Simulation summary

When Ru(C6H6)(TMM)-based thermal ALD of Ru on a Ru(0001) substrate with CH3OH as the reactant gas (doses: 10 Pa for 2 s then 100 Pa for 10 s, with 5 s purges, tmm: trimethylenemethane) is calculated with a mean-field microkinetic model on RPBE//rev-vdW-DF2 (worse than guessing on published processes) (remark: this model missed its lab check; the model has no sink for the precursor's carbon, so any that stays limits growth; no growth of Ru, with solid C favoured; that may be false, as this functional puts deposition too far uphill), the net Ru growth per cycle (400 °C) is 0.00 atoms/nm².